Calculated properties

## Ru/o-Hf0.5Zr0.5O2/Ru stack in short circuit ((111)-oriented Pca2_1 film, (0001)-oriented metal), 6 cation planes thick, ordered alloy, hcp Ru strained to fit the film, abrupt single-domain model, polarization counted from cubic fluorite, with Mg in place of all the outermost cations and 1 O removed for each outermost cation at its top interface, polarized toward the top interface, at the interface that the polarization points away from
r2SCAN+rVV10 results
remark: not checked against measurements
interfacial separation (outermost film cations to first electrode plane): 2.89 Å
corrugation of the electrode plane nearest the film: 0.15 Å
net charge of the nearer electrode half by Bader partitioning, normalised to interface area: 1.35 e/nm²
avg. Bader charge, outermost film O: -1.25 e
furthest extent of the film's oxygen beyond its last cation layer towards the electrode: 0.98 Å

## entrance-channel complex of the protolysis RuF5(g) + (CH3)3CNH2(g) → Ru((CH3)3CNH)F4(g) + HF(g), quartet state
ωB97X-D3(BJ) results
r_H–F (bond formed during the reaction): 2.49 Å
Mayer bond order of the H–F bond formed in the reaction: 0.00

## fluorinated wurtzite-phase ZnO(10-10) carrying 11.9 F/nm², surface O atom (bonded to 3 Zn; 2.7 Å below the adsorbate-free surface's top heavy atom) beside intact adsorbed pyridine, coverage = 0.75/nm2
PBEsol ΔSCF on r2SCAN+rVV10 geometries results
remark: its lab check passed, but had no case like this; the surface is metastable, as it has a lower form; a bond of the surface opens
O 1s BE (vs. E_vac of the adsorbate-free surface, one-point calibration to experiment): 536.59 eV
O 1s BE shift from the substrate signal: -0.60 eV

## OH-terminated α-cristobalite SiO2(101), 4.9 single SiOH/nm², reaction O-WCl4* + H2O2 → O-WCl3(OOH)* + HCl (co-reactant's ligand exchange; following O-H* + WCl5 → O-WCl4* + HCl; the grafted W is bonded to one O and one OH of the surface), 1.63 nm² simulation cell
r2SCAN+rVV10 results
remark: the saddle may be that of another motion
R(W-O) in the transition-state geometry, new bond: 1.93 Å
R(H-O) in the transition-state geometry, new bond: 0.97 Å
R(H-Cl) in the transition-state geometry, new bond: 1.31 Å
transition-state interatomic distance of the O–H bond broken in the reaction, smaller of two values: 1.70 Å
TS bond length of the longer of the two O–H bonds that are cleaved: 2.01 Å
TS bond length of the W–Cl bond that is cleaved: 3.80 Å